Calculated properties

Q: What does RPBE on r²SCAN geometries give for the recoil ejection of TiO2 from the surface of initially bare TiN(100), with N replaced by O at 5.6 per nm² (TiO$_2$ incl. shared ligands, outward surface-normal kick, 3 Ti-N, 8 O-Ti surface bonds, Ti 0.27 Å below the top atom, 0.71 nm² cell, 0 K) (remark: not checked against measurements)?
A: The rigid separation energy of neutral TiO$_2$ from the surface (no atoms relaxed) is 14.18 eV.

Task: estimate the r²SCAN+rVV10 on r²SCAN geometries result for the recoil ejection of O from the surface of amorphous HfO$_2$ with 6.7 OH per nm² (O knocked outward at 0° to the surface normal, starting 3.17 Å below the highest atom, 3 O-Hf bonds to the substrate, 1.19 nm² supercell at 0 K) (remark: not checked against measurements; a learned potential made the glass).
Answer: energy to remove a neutral O atom to infinity without relaxation 9.89 eV

Q: What does RPBE on r²SCAN geometries give for the recoil ejection of N from the surface of (111) surface of copper, initially bare, with 13.7 nitrogen atoms added per square nanometer (PKA: outermost N with 4 N–Cu bonds to the surface, direction: outward normal, cell: 0.66 nm², temperature: 0 K) (remark: the same calculation in r2SCAN missed its lab check on differences between elements' cohesive energies)?
A: The energy to remove a neutral N atom to infinity without relaxation is 5.16 eV.

Q: What does r²SCAN give for the recoil ejection of AlBr from the surface of (110) surface of aluminum, initially bare, with 6.7 bromine atoms added per square nanometer (AlBr with its shared ligands kicked outward normal to the surface, its Al bonded to 7 surface Al and 1 surface Br atoms, its Br atoms making 1 bonds to surface Al, Al 2.24 Å under the uppermost atom, 0.90 nm², 0 K) (remark: this method missed its lab check on differences between elements' cohesive energies)?
A: The rigid separation energy of neutral AlBr from the surface (no atoms relaxed) is 2.89 eV.